First-principles data

Mg2ZnWO6 in R3 by hybrid DFT (HSE06) → Young's modulus calculated with HSE06 200 GPa, shear modulus (HSE06) 79 GPa, modulus of volume elasticity 144.1 GPa
Ti2NbB4 in Immm by DFT (r2SCAN) → density 5.54 g/cm3, decomposition energy ΔEd (compound minus competing phases) 36 meV/atom, atomisation energy per atom 6.74 eV per atom, D(EF) 0.29 per eV per atom
DyP in Fm-3m by DFT (r2SCAN) (remark: 4f moments left out) → magnetic moment per atom 0.0 μB per atom
Co2N (211) in Pnnm by DFT (r2SCAN) → γ_surf 1.4 J/m²
Mn2ZnGa in I4/mmm, double counting: fixed, bands: r2scan, kelvin: 600 by r2SCAN+DMFT at 600 K with a fixed double counting, paramagnetic → PM-state E_gap (DMFT) 0.0 eV, maximum single-axis long-lived local moment of the paramagnetic phase from DMFT 2.93 Bohr magnetons, largest equal-time local moment ⟨m_z²⟩^(1/2) from dynamical mean-field theory (DMFT) 3.23 Bohr magnetons
B1 NaH (100) by r2SCAN+rVV10 → γ_surf 0.3 J/m²
Sr2SiS4 (10-1) in P21/m by DFT (r2SCAN) (remark: about 0.7 eV more on a face of like energy) → semilocal ionization energy 4.67 eV, semilocal EA 1.27 eV
LiMoN2 in R3m by DFT (r2SCAN) → bulk elastic modulus 166 GPa
Li4Ni3Sn3Sb2O16 in Cm by LDA+U → GBT spin-spiral twist rate 434 ° per nm
C15 YIr2 in Fd-3m by DFT-PBEsol → bulk elastic modulus 219 GPa
FeOCl in Pmmn by the RPA on the spins' coupling (on r2SCAN+U's orbitals) → energy of antiparallel relative to parallel spins in the random phase approximation -108 meV per magnetic atom
Fe3Si in Fm-3m by OFR2 → calculated VBM–CBM gap 0.0 eV [experiment: band gap = 0 eV (metallic, no gap)]
Nb2Se2S in P21/m by DFT (r2SCAN) → density 6.36 g/cm3, decomposition energy ΔEd (compound minus competing phases) 94 meV/atom, atomisation energy per atom 5.22 eV per atom, D(EF) 0.41 per eV per atom
Ba5Sb3H in I4/mcm by derived from diffusion Monte Carlo on cohesion (with LDA's fixed nodes) and from the RPA on formation and cohesion (on r2SCAN's orbitals) → amount by which the random phase approximation underestimates the cohesive energy -0.01 eV per atom
A15 Ta3Sn (221) by DFT (r2SCAN) → γ_surf 2.2 J/m²
Ti5SnSb2 in I4/mcm by DFT (r2SCAN) → bulk elastic modulus 123 GPa